Computed values

formula; system; functional; remark; reaction energy of the ligand's uptake [eV]
ZnO(101̄0) (wurtzite, P6_3mc, bare surface); reaction Zn(HCOO)* + HCOOH(g) → Zn(HCOO)2* + H* (on O) at a top Zn atom (originally bonded to 3 O), 1.34 nm² supercell; RPBE//r²SCAN+rVV10; "not checked against measurements; a state may be metastable"; -0.73
CoCl₂(101̄4); reaction Co(py)* + pyridine(g) → Co(py)2* (py = pyridine) at a top Co atom (originally bonded to 5 Cl), 1.49 nm² supercell; HSE06-D3(BJ)//r²SCAN+rVV10; not checked against measurements; -0.41
bare amorphous HfO₂ surface; reaction Hf* + CH3OH(g) → Hf(OCH3)* + H* (on O) at a top Hf atom (originally bonded to 5 O), 1.19 nm² supercell; ωB97M-V//r²SCAN+rVV10; "not checked against measurements; one patch of a glass that a learned potential made"; -2.49
BaF₂(111); reaction Ba(acac)* + F* + Sn(acac)2(g) → Ba(acac)2* + SnF(acac)(g) at a top Ba atom (originally bonded to 7 F), 1.48 nm² supercell; RPBE//r²SCAN+rVV10; not checked against measurements; 0.56
LaF₃(0001); reaction La(OiPr)* + F* + iPrOH(g) → La(OiPr)2* + HF(g) at a top La atom (originally bonded to 9 F), 1.33 nm² supercell; r²SCAN+rVV10; not checked against measurements; 0.40
α-PdCl₂(110) slab; reaction Pd* + CO(g) → Pd(CO)* at a top Pd atom (originally bonded to 4 Cl), 1.55 nm² supercell; r²SCAN+rVV10; not checked against measurements; -0.23
ZnF₂(110); reaction Zn(CO)* + CO(g) → Zn(CO)2* at a top Zn atom (originally bonded to 5 F), 1.65 nm² supercell; rev-vdW-DF2//r²SCAN+rVV10; "not checked against measurements; a state may be metastable"; 0.75
amorphous SiO₂ with 4.1 F/nm²; reaction Si* + F* + CH4(g) → Si(CH3)* + HF(g) at a top Si atom (originally bonded to 3 O and 1 F), 1.45 nm² supercell; HSE06-D3(BJ)//r²SCAN+rVV10; "not checked against measurements; one patch of a glass that a learned potential made"; 1.32
amorphous-state AlOF; reaction Al(C2H5)2* + F* + Zn(C2H5)2(g) → Al(C2H5)3* + ZnF(C2H5)(g) at a top Al atom (originally bonded to 4 F and 2 O), rebuilt surface, 1.39 nm² simulation cell; ωB97M-V//r²SCAN+rVV10; "not checked against measurements; a state may be metastable; one site of one small amorphous model"; 3.16
fluorinated monoclinic ZrO2(-111), with 18.0 F per nm²; reaction Zr(acac)* + F* + Hacac(g) → Zr(acac)2* + HF(g) at a top Zr atom (originally bonded to already come out onto the surface, 6.4 Å from its site, and has 6 F), in a rebuilt form of the surface, 1.33 nm² cell; rev-vdW-DF2//r²SCAN+rVV10; "not checked against measurements; crowded by its periodic images; includes a rearrangement of the surface; the surface has many rebuilt forms, and lower ones may exist; the surface is metastable, as it has a lower form"; -0.52
YF₃(010); reaction Y* + NH3(g) → Y(NH3)* at a top Y atom (originally bonded to 8 F), 1.66 nm² supercell; HSE06-D3(BJ)//r²SCAN+rVV10; not checked against measurements; -1.10
MgCl₂(101̄4); reaction Mg* + Cl* + Hhfac(g) → Mg(hfac)* + HCl(g) at a top Mg atom (originally bonded to 5 Cl), 1.56 nm² supercell; rev-vdW-DF2//r²SCAN+rVV10; not checked against measurements; 0.08
ScF₃(100) surface at its five-coordinated site; reaction Sc(NMe2)* + F* + Ga(NMe2)3(g) → Sc(NMe2)2* + GaF(NMe2)2(g) at a top Sc atom (originally bonded to 5 F), 1.62 nm² supercell; RPBE//r²SCAN+rVV10; "not checked against measurements; a state may be metastable"; 1.47
InF₃(011̄2); reaction In(py)* + pyridine(g) → In(py)2* (py = pyridine) at a top In atom (originally bonded to 6 F), 1.17 nm² supercell; ωB97M-V//r²SCAN+rVV10; "not checked against measurements; a state may be metastable; crowded by its periodic images"; -0.76
α-AlF3(11-20); reaction Al* + F* + H2(g) → AlH* + HF(g) at a top Al atom (originally bonded to 5 F), 1.39 nm² cell; RPBE//r²SCAN+rVV10; not checked against measurements; 1.50
HfF4(100); reaction Hf* + F* + CH4(g) → Hf(CH3)* + HF(g) at a top Hf atom (originally bonded to 6 F), 1.52 nm² cell; r²SCAN+rVV10; not checked against measurements; 2.35
(100)-oriented β-ZrF₄ surface; reaction ZrBr3* + F* + HBr(g) → ZrBr4* + HF(g) at a top Zr atom (originally bonded to 6 F), 1.54 nm² supercell; ωB97M-V//r²SCAN+rVV10; "not checked against measurements; a state may be metastable"; 1.00
bare r-TiO₂(110) (r = rutile); reaction Ti(OCH3)2* + CH3OH(g) → Ti(OCH3)3* + H* (on O) at a top Ti atom (originally bonded to 5 O), 1.15 nm² supercell; ωB97M-V//r²SCAN+rVV10; "not checked against measurements; a state may be metastable; sensitive to the slab's thickness; the last uptake includes an O atom's return to its site"; -1.69
GaN(0001), with three F for every four top Ga atoms; reaction Ga(CH3)* + F* + CH4(g) → Ga(CH3)2* + HF(g) at a top Ga atom (originally bonded to 3 N and 3 F), 1.40 nm² supercell; r²SCAN+rVV10; "not checked against measurements; a state may be metastable; the polar slab has an unscreened field"; 3.51
SrF₂(111); reaction Sr* + F* + H2(g) → SrH* + HF(g) at a top Sr atom (originally bonded to 7 F), 1.29 nm² supercell; r²SCAN+rVV10; not checked against measurements; 2.52
delta-ZnCl₂ (100); reaction Zn(CH3CN)* + CH3CN(g) → Zn(CH3CN)2* at a top Zn atom (originally bonded to 4 Cl), 1.82 nm² supercell; r²SCAN+rVV10; "not checked against measurements; a state may be metastable"; -0.45
fluorine-passivated β-Ga₂O₃(010) with 11.6 fluorine atoms per nm²; reaction Ga* + F* + H2O(g) → Ga(OH)* + HF(g) at a top Ga atom (originally bonded to 3 F and 2 O), 1.37 nm² supercell; RPBE//r²SCAN+rVV10; "not checked against measurements; the surface is metastable, as it has a lower form"; -0.03
clean m-ZrO₂(1̄11); reaction Zr* + H(Me2amd)(g) → Zr(Me2amd)* + H* (on O) (Me2amd = N,N'-dimethylacetamidinate) at a top Zr atom (originally bonded to 6 O), 1.33 nm² supercell; RPBE//r²SCAN+rVV10; not checked against measurements; -0.23
(0001) surface of fluorinated α-Al₂O₃, 15.3 F atoms/nm²; reaction Al* + F* + CH4(g) → Al(CH3)* + HF(g) at a top Al atom (originally bonded to 3 O and 3 F), 1.37 nm² supercell; ωB97M-V//r²SCAN+rVV10; not checked against measurements; 2.91
surface-fluorinated bixbyite In₂O₃(111) (F coverage: 3.4 atoms/nm²); reaction In(HCOO)2* + F* + HCOOH(g) → In(HCOO)3* + HF(g) at a top In atom (originally bonded to 3 O and 3 F), 1.78 nm² supercell; rev-vdW-DF2//r²SCAN+rVV10; "not checked against measurements; a state may be metastable"; 0.11
fluorinated bixbyite Y2O3(111), with 3.1 F per nm²; reaction Y(acac)* + F* + Hacac(g) → Y(acac)2* + HF(g) at a top Y atom (originally bonded to 3 O and 3 F), 1.94 nm² cell; r²SCAN+rVV10; "not checked against measurements; a state may be metastable"; 0.22
MgF₂(110); reaction MgH* + F* + SiH4(g) → MgH2* + SiH3F(g) at a top Mg atom (originally bonded to 5 F), 1.58 nm² supercell; r²SCAN+rVV10; "not checked against measurements; a state may be metastable"; 1.47
Co(0001) surface with an adatom; reaction Co(PF3)* + PF3(g) → Co(PF3)2* at the added Co atom (originally bonded to 3 Co), 1.31 nm² supercell; r²SCAN+rVV10; "not checked against measurements; a state may be metastable"; -1.62
β-ZrF4(100); reaction Zr* + F* + Al(CH3)3(g) → Zr(CH3)* + AlF(CH3)2(g) at a top Zr atom (originally bonded to 6 F), 1.54 nm² cell; r²SCAN+rVV10; not checked against measurements; 0.25
NiCl₂(101̄4); reaction Ni(NH3)* + NH3(g) → Ni(NH3)2* at a top Ni atom (originally bonded to 5 Cl), 1.44 nm² supercell; HSE06-D3(BJ)//r²SCAN+rVV10; not checked against measurements; -0.72
amorphous-state GaF₃; reaction GaCl2* + F* + HCl(g) → GaCl3* + HF(g) at a top Ga atom (originally bonded to 5 F), 1.39 nm² supercell; rev-vdW-DF2//r²SCAN+rVV10; "not checked against measurements; a state may be metastable; one site of one small amorphous model"; 0.04
bare (111) facet of Cu₂O; reaction Cu* + Hacnac(g) → Cu(acnac)* + H* (on O) (acnac = 4-iminopent-2-en-2-olate) at a top Cu atom (originally bonded to 1 O), 1.24 nm² supercell; rev-vdW-DF2//r²SCAN+rVV10; "not checked against measurements; its electronic state is in doubt"; -1.12